DFT results

crystal; case; method; remark; nuclear quadrupole coupling constant C_Q of ¹⁷O [MHz]
amorphous InGaZnO4; "O atom (bonded to 1 In, 1 Ga and 1 Zn; 1.87 Å from the defect) at interstitial H (charge -1; as a hydroxyl; nearest metals Ga at 2.4 Å, In at 2.6 Å, Ga at 2.7 Å, Zn at 2.8 Å and In at 3.3 Å)"; HSE06 on r²SCAN geometries; "such values missed their lab check; a learned potential made the glass; it may ionize in a larger cell; metals trap two of the electrons, and in HSE06 such forms are almost never as stable as charge +1"; 4.11